Calculated properties

When H at an interstitial site near the interface between (1-100)-oriented 4H-SiC and its SiO2 overlayer (z = 1.8 Å into a-SiO2 (z = 0 at interface 2), nearest bonded atoms 1 O at q = +1 and 1 O at q = -1) is calculated with r2SCAN meta-GGA (remark: one site in one model; shallow levels aren't counted; involves a charge that breaks a bond of the interface's own; the H stays a proton, with its electrons on the stack's own atoms), the thermodynamically stable charge state with EF at the 4H-SiC valence band maximum is 1 e and the stable charge state for EF at the 4H-SiC conduction band minimum is -1 e.